{"compound": "Hf1 In3 Rh8", "space_group": "P3m1, No. 156", "method": "r2SCAN+SOC", "E_f [eV/atom]": -0.28}
{"compound": "Co4 Ge4 Ni1 Ru1", "space_group": "P4/mmm, No. 123", "method": "DFT (LDA)", "remark": "doubtful: it includes the strain energy of another functional's geometry", "E_f [eV/atom]": -0.09}
{"compound": "C8H21NO4Te", "space_group": "P-1, No. 2", "method": "DFT (LDA)", "remark": "doubtful: it includes the strain energy of another functional's geometry", "E_f [eV/atom]": -0.43}
{"compound": "CaGeTe2", "space_group": "P4/mmm", "method": "DFT-r2SCAN", "E_f [eV/atom]": -0.90}
{"compound": "Al2 Co1 Cu4", "space_group": "R-3m, No. 166", "method": "DFT-r2SCAN", "remark": "doubtful: it includes the strain energy of another functional's geometry", "E_f [eV/atom]": -0.07}
{"compound": "Co2 Fe3 Mn1 Ni2", "space_group": "Amm2, No. 38", "method": "MACE-MPA-0 (machine-learned potential)", "E_f [eV/atom]": 0.00}
{"compound": "Ba2 Ge1 Hf1 O6", "space_group": "P4/mmm, No. 123", "method": "SevenNet-0 (machine-learned potential)", "E_f [eV/atom]": -2.79}
{"compound": "Fe1 Pt5", "space_group": "P4/mmm, No. 123", "method": "BEEF-vdW", "E_f [eV/atom]": -0.10}
{"compound": "Nb2GaC MAX phase", "space_group": "P63/mmc", "method": "RPA@r2SCAN", "E_f [eV/atom]": -0.62}
{"compound": "Bi1 S1 Tl1", "space_group": "C2/m, No. 12", "method": "rev-vdW-DF2", "E_f [eV/atom]": -0.19}
{"compound": "B4 Fe2 Mn1", "space_group": "Immm, No. 71", "method": "SCAN+rVV10", "remark": "doubtful: it includes the strain energy of another functional's geometry", "E_f [eV/atom]": -0.28}
{"compound": "ordered CdBeS0.5Se1.5", "space_group": "P3m1, No. 156", "method": "PET-OMAD-S (machine-learned potential)", "E_f [eV/atom]": -0.63}
{"compound": "Al1 Ga2 P1 Se3", "space_group": "Cm, No. 8", "method": "LAK", "remark": "doubtful: it includes the strain energy of another functional's geometry", "E_f [eV/atom]": -0.74}
{"compound": "Al3 Ni1 Pt2", "space_group": "P-4m2, No. 115", "method": "WC", "E_f [eV/atom]": -0.59}
{"compound": "PuSi3", "space_group": "Pm-3m", "method": "MACE-MPA-0 (machine-learned potential)", "remark": "not the ground state", "E_f [eV/atom]": -0.40}
{"compound": "Ir1 Ti7", "space_group": "P2/m, No. 10", "method": "DFT-r2SCAN", "E_f [eV/atom]": -0.24}
{"compound": "Au3Sn", "space_group": "Fm-3m", "method": "MACE-MPA-0 (machine-learned potential)", "E_f [eV/atom]": -0.04}
{"compound": "Al1 O3 Sb1", "space_group": "R3m, No. 160", "method": "SevenNet-0+D3(BJ) (machine-learned potential)", "E_f [eV/atom]": -2.17}
{"compound": "ordered AlSn0.5Ge0.5SbTe4", "space_group": "Pm, No. 6", "method": "r2SCAN+rVV10", "E_f [eV/atom]": -0.23}
{"compound": "PbCo2F6", "space_group": "P-31m", "method": "DFT-r2SCAN", "E_f [eV/atom]": -2.36}
{"compound": "Hf2Zr2RuRh3", "space_group": "Cm", "method": "AM05", "remark": "doubtful: it includes the strain energy of another functional's geometry", "E_f [eV/atom]": -0.76}
{"compound": "Au2 C1 Co1 Mg1", "space_group": "P4/mmm, No. 123", "method": "MS2", "E_f [eV/atom]": 0.31}
{"compound": "Ge2 Nb1 O6", "space_group": "P-31m, No. 162", "method": "DFT-PBEsol", "E_f [eV/atom]": -2.02}
{"compound": "KAlHfTiO6", "space_group": "F-43m", "method": "DFT-PBEsol", "E_f [eV/atom]": -2.29}